First-principles data

* CdZr2 (I4/mmm): PET-OMAD-S (machine-learned potential) energy of formation -0.15 eV per atom
* Mg2Ti3 (R-3m), (0001) in-plane biaxial strain of -1.6%: MACE-MPA-0 (machine-learned potential) energy relative to the unstrained cell 4.214 meV/atom, mean in-plane stress, positive in tension -2.330 GPa
* K3SbS3 (R3m): r²SCAN volume 30.7 Å³ per atom
* Mo7Ta (Cmmm): HISS volume 15.6 Å³ per atom
* Ag3Pt (Pm-3m): HSE volume 16.8 Å³ per atom
* ordered HfS0.4Se1.2Te0.4 (P3m1): vdW-DF3-opt1 volume 24.8 Å³ per atom
* La2Zn2I (P-6m2): MACE-MPA-0 (machine-learned potential) (remark: without LO-TO splitting) top optical phonon 161 cm⁻¹
* YLa3Ba3O9 (R3): GGA-PBEsol energy of formation -3.12 eV per atom
* CGe2Pb4Si (I-42m): HSE computed band gap 0.00 eV
* MgHg3Te4 (P-43m): r²SCAN lowest optical phonon at the zone centre (negative if imaginary) 14.27 cm⁻¹
* ordered Ag2CdIn0.5Ga0.5 (Cmmm): PET-OMat-S (machine-learned potential) bulk modulus 62 GPa
* Ni2PdVGe2 (P4mm), pressure: 15 GPa: r²SCAN change in volume -6.863 %
* PdCs2F3Cl (Amm2): r2SCAN+D3(BJ)-ATM lowest optical phonon at the zone centre (negative if imaginary) 55.93 cm⁻¹, mean electronic relative permittivity 2.495, long-wavelength refractive index (mean over directions) 1.580
* La4MgCa5 (P2/m): HISS (remark: doubtful: the cell and its end members may not have kept one structure) energy of mixing from Ca3La2 and Mg3La2 in the R-3m structure 5.315 meV/atom
* SrCaBr4 (Cmmm): r2SCAN+SOC mean electron mass 0.47 electron masses
* Cu2ScMg (P63/mmc): optB88-vdW density of states within about 0.2 eV of the Fermi level 0.763 states/eV per atom
* Mn2P (I4/mcm): GGA-PBEsol elastic constant C33 301.9 GPa, elastic constant C44 102.9 GPa, Poisson's ratio (Hill average) 0.330, longitudinal speed of sound in a polycrystal 7.371 km/s, transverse speed of sound in a polycrystal 3.710 km/s, elastic Debye temperature 565.3 K
* SrBaRbO6I (R3): MACE-MPA-0 (machine-learned potential) (remark: without LO-TO splitting) top optical phonon 634 cm⁻¹
* InSeF (P63mc): r²SCAN hole mass (harmonic mean over directions) 0.178 m_e
* La3CuSnSe7 (P63): r²SCAN static permittivity 17.3
* MnFeO3 (R3): GGA-PBEsol bulk modulus 142 GPa
* Cs2ZrBrCl5 (Cm): PET-OMAD-S (machine-learned potential) energy of formation -2.01 eV per atom
* Mg4PbTe2Se3 (Cm): r²SCAN elastic Debye temperature 162.1 K
* Ga2In4Sb5As (P3m1): PBEsol+D3 volume 31.3 Å³ per atom